Calculated properties

| Crystal | System | Functional | Remark | Result |
|---|---|---|---|---|
| short-circuited TiN(111)/Al0.67Sc0.33N(0001)/TiN(111) capacitor with a wurtzite film and Ti-terminated electrodes | 8 cation planes thick, ordered alloy with zigzag chains of the rarer cation, rock-salt TiN strained to fit the film, abrupt single-domain model, with 1/3 H added for each outermost cation at its top interface, polarized away from the top interface | LDA on r2SCAN+rVV10 geometries | the same calculation in HSE06 missed its lab check; the electrode is strained by up to 5.6% | electron barrier (interface that the polarization points away from) 0.56 eV; electron barrier (interface that the polarization points toward) 1.46 eV; hole barrier (interface that the polarization points away from) 2.32 eV; hole barrier (interface that the polarization points toward) 1.42 eV |
| shorted metal-ferroelectric-metal structure of Pca2_1 Hf0.5Zr0.5O2(001) with Ti-terminated TiN(111) as top and bottom electrodes | 8 cation planes thick, ordered alloy, rock-salt TiN strained to fit the film, abrupt single-domain model, polarization counted from cubic fluorite, with La in place of all the outermost cations and 1/2 O removed for each outermost cation at its top interface, polarized toward the top interface | HSE06 band edges on the r2SCAN+rVV10 line-up | this method missed its lab check; sensitive to spin | electron barrier (interface that the polarization points away from) 1.33 eV; electron barrier (interface that the polarization points toward) 1.39 eV; hole barrier (interface that the polarization points away from) 4.43 eV; hole barrier (interface that the polarization points toward) 4.37 eV |
| a shorted capacitor of polar (Pca21) Hf0.5Zr0.5O2 (111) between Ru(0001) electrodes | 6 cation planes thick, ordered alloy, hcp Ru strained to fit the film, abrupt single-domain model, polarization counted from cubic fluorite, with V in place of all the outermost cations and 1/2 O added for each outermost cation at its top interface, polarized away from the top interface | RPBE on r2SCAN+rVV10 geometries | the same calculation in HSE06 missed its lab check; sensitive to spin | electron barrier (interface that the polarization points away from) 1.87 eV; electron barrier (interface that the polarization points toward) 1.86 eV; hole barrier (interface that the polarization points away from) 2.21 eV; hole barrier (interface that the polarization points toward) 2.22 eV |
| a shorted capacitor of polar (Pca21) Hf0.5Zr0.5O2 (111) between Pt(111) electrodes | 6 cation planes thick, ordered alloy, fcc Pt strained to fit the film, abrupt single-domain model, polarization counted from cubic fluorite, with W in place of all the outermost cations and 1 O added for each outermost cation at its top interface, polarized away from the top interface | RPBE on r2SCAN+rVV10 geometries | the same calculation in HSE06 missed its lab check; an electrode reconstructed; sensitive to spin; the film became distorted at an interface | electron barrier (interface that the polarization points away from) 2.02 eV; electron barrier (interface that the polarization points toward) 2.13 eV; hole barrier (interface that the polarization points away from) 2.11 eV; hole barrier (interface that the polarization points toward) 1.99 eV |
| shorted metal-ferroelectric-metal structure of Pca2_1 Hf0.5Zr0.5O2(001) with W(110) as top and bottom electrodes | 8 cation planes thick, ordered alloy, bcc W strained to fit the film, single domain, polarization counted from cubic fluorite, with Si in place of all the outermost cations at its top interface, polarized away from the top interface | PBEsol with a finer k-mesh on r2SCAN+rVV10 geometries | the same calculation in HSE06 missed its lab check; an interface reacted | electron barrier (interface that the polarization points away from) 1.62 eV |
| shorted metal-ferroelectric-metal structure of Pca2_1 Hf0.5Zr0.5O2(001) with Mo(110) as top and bottom electrodes | 8 cation planes thick, ordered alloy, bcc Mo strained to fit the film, abrupt single-domain model, polarization counted from cubic fluorite, with V in place of all the outermost cations and 1/2 O added for each outermost cation at its top interface, polarized toward the top interface | RPBE on r2SCAN+rVV10 geometries | the same calculation in HSE06 missed its lab check; sensitive to spin | electron barrier (interface that the polarization points away from) 1.49 eV; electron barrier (interface that the polarization points toward) 2.08 eV; hole barrier (interface that the polarization points away from) 2.68 eV; hole barrier (interface that the polarization points toward) 2.09 eV |
| a shorted capacitor of polar (Pca21) Hf0.5Zr0.5O2 (001) between Ta-ended TaN(111) electrodes | 8 cation planes thick, ordered alloy, rock-salt TaN strained to fit the film, abrupt single-domain model, polarization counted from cubic fluorite, with 1/2 O removed for each outermost cation at its top interface, polarized toward the top interface | PBEsol on r2SCAN+rVV10 geometries | the same calculation in HSE06 missed its lab check; an electrode reconstructed | electron barrier (interface that the polarization points away from) 0.79 eV; electron barrier (interface that the polarization points toward) 0.47 eV; hole barrier (interface that the polarization points away from) 3.24 eV; hole barrier (interface that the polarization points toward) 3.56 eV |
| parallel-plate capacitor of wurtzite-type Al0.67Sc0.33N(0001) with both W(110) plates grounded | 8 cation planes thick, ordered alloy with zigzag chains of the rarer cation, bcc W strained to fit the film, abrupt single-domain model, with 1/3 N removed for each outermost cation at its top interface, polarized away from the top interface | RPBE on r2SCAN+rVV10 geometries | the same calculation in HSE06 missed its lab check | electron barrier (interface that the polarization points away from) 0.84 eV; electron barrier (interface that the polarization points toward) 1.32 eV; hole barrier (interface that the polarization points away from) 2.15 eV; hole barrier (interface that the polarization points toward) 1.66 eV |
| (001)-oriented LaNiO3/P4mm-PbZr0.5Ti0.5O3/LaNiO3 heterostructure with LaO-terminated electrodes under short-circuit boundary conditions | 17 cation planes thick, ending in (Zr,Ti)O2, ordered alloy, cubic perovskite LaNiO3 strained to fit the film, abrupt single-domain model | r2SCAN+rVV10 | the same calculation in HSE06 missed its lab check; the electrode is strained by up to 5.1%; sensitive to spin; carriers spilled into the film in r2SCAN+rVV10, so barriers and fields reflect a pinned band edge, not the interface | electron barrier (interface that the polarization points away from) 1.75 eV; electron barrier (interface that the polarization points toward) -0.18 eV; hole barrier (interface that the polarization points away from) 1.09 eV; hole barrier (interface that the polarization points toward) 3.02 eV |
| polar o-phase (Pca21) Hf0.5Zr0.5O2 (111) layer between two grounded Ir (111) contacts | 6 cation planes thick, ordered alloy, fcc Ir strained to fit the film, abrupt single-domain model, polarization counted from cubic fluorite, with 1 O added for each outermost cation at its top interface, polarized away from the top interface | PBEsol on r2SCAN+rVV10 geometries | the same calculation in HSE06 missed its lab check | electron barrier (interface that the polarization points away from) 2.81 eV; electron barrier (interface that the polarization points toward) 2.02 eV; hole barrier (interface that the polarization points away from) 1.14 eV; hole barrier (interface that the polarization points toward) 1.93 eV |
| shorted metal-ferroelectric-metal structure of Pca2_1 ZrO2(111) with Ru(0001) as top and bottom electrodes | 6 cation planes thick, hcp Ru strained to fit the film, abrupt single-domain model, polarization counted from cubic fluorite, with 1/2 O removed and 1/2 N added for each outermost cation at its top interface, polarized toward the top interface | RPBE on r2SCAN+rVV10 geometries | the same calculation in HSE06 missed its lab check | electron barrier (interface that the polarization points away from) 1.40 eV; electron barrier (interface that the polarization points toward) 1.28 eV; hole barrier (interface that the polarization points away from) 2.52 eV; hole barrier (interface that the polarization points toward) 2.63 eV |
| shorted Al0.86B0.14N thin-film capacitor (wurtzite structure, (0001) orientation) with MoN(0001) electrodes terminated by molybdenum | 8 cation planes thick, ordered alloy with zigzag chains of the rarer cation, NiAs-type MoN strained to fit the film, single domain | PBEsol on r2SCAN+rVV10 geometries | the same calculation in HSE06 missed its lab check; the electrode is strained by up to 6.4%; an interface reacted | electron barrier (interface that the polarization points away from) 1.97 eV; electron barrier (interface that the polarization points toward) 2.15 eV; hole barrier (interface that the polarization points away from) 2.45 eV; hole barrier (interface that the polarization points toward) 2.27 eV |
| a shorted capacitor of wurtzite Al0.67Sc0.33N (0001) between Mo(110) electrodes | 8 cation planes thick, ordered alloy with zigzag chains of the rarer cation, bcc Mo strained to fit the film, single domain, with 1/3 O added for each outermost cation at its top interface, polarized toward the top interface | TASK on r2SCAN+rVV10 geometries | the same calculation in HSE06 missed its lab check; an interface reacted | electron barrier (interface that the polarization points away from) 1.30 eV; electron barrier (interface that the polarization points toward) 1.60 eV; hole barrier (interface that the polarization points away from) 2.65 eV; hole barrier (interface that the polarization points toward) 2.35 eV |
| short-circuited SrVO3(001)/HfO2(001)/SrVO3(001) capacitor with a polar Pca2_1 film and VO2-terminated electrodes | 8 cation planes thick, cubic perovskite SrVO3 strained to fit the film, abrupt single-domain model, polarization counted from cubic fluorite | self-consistent HSE06 on r2SCAN+rVV10 geometries | the same calculation in HSE06 missed its lab check; the electrode is strained by up to 7.2%; an electrode reconstructed; sensitive to spin; a hybrid is unreliable in the metal | electron barrier (interface that the polarization points away from) 2.87 eV; electron barrier (interface that the polarization points toward) 3.69 eV; hole barrier (interface that the polarization points away from) 3.31 eV; hole barrier (interface that the polarization points toward) 2.48 eV |
| capacitor stack at 0 V (film: wurtzite ZnO (0001), both electrodes: Re (0001)) | 8 cation planes thick, hcp Re strained to fit the film, single domain | LDA on r2SCAN+rVV10 geometries | the same calculation in HSE06 missed its lab check; an interface reacted; a band edge is near the Fermi level in r2SCAN+rVV10, so carriers may spill into the film | electron barrier (interface that the polarization points away from) -0.94 eV; electron barrier (interface that the polarization points toward) -0.24 eV; hole barrier (interface that the polarization points away from) 1.69 eV; hole barrier (interface that the polarization points toward) 0.99 eV |
| (001)-oriented SrMoO3/P4mm-KNbO3/SrMoO3 heterostructure with SrO-terminated electrodes under short-circuit boundary conditions | 17 cation planes thick, ending in NbO2, cubic perovskite SrMoO3 strained to fit the film, started as one domain, polarity named as it started | PBEsol with a finer k-mesh on r2SCAN+rVV10 geometries | the same calculation in HSE06 missed its lab check; the film split into two opposed domains, so its polarization and field are only means; sensitive to the k-mesh; carriers spilled into the film in r2SCAN+rVV10, so barriers and fields reflect a pinned band edge, not the interface; rough, as the potential in the film isn't linear | electron barrier (interface that the polarization points away from) -0.31 eV; electron barrier (interface that the polarization points toward) -0.37 eV; hole barrier (interface that the polarization points away from) 1.83 eV; hole barrier (interface that the polarization points toward) 1.89 eV |
| shorted capacitor of polar (Pca21) Hf0.5Zr0.5O2 (001) on Ti-ended TiN(111) and under RuAl(110) | 8 cation planes thick, ordered alloy, rock-salt TiN and CsCl-type RuAl strained to fit the film, abrupt single-domain model, polarization counted from cubic fluorite, polarized away from the top interface | spin-polarized r2SCAN+rVV10 on geometries relaxed without spin | the same calculation in HSE06 missed its lab check; the film became distorted at an interface | electron barrier (interface that the polarization points away from) 1.52 eV; electron barrier (interface that the polarization points toward) 0.36 eV; hole barrier (interface that the polarization points away from) 3.04 eV; hole barrier (interface that the polarization points toward) 4.20 eV |